Crystal  Symmetry  Functional  Plasma frequency of the conduction electrons [eV]
TaS (tantalum monosulfide)  P-6m2, #187  r²SCAN, from the optical spectrum  6.95
AuY10P5S4  P4/mmm, #123  r²SCAN, from the optical spectrum  3.33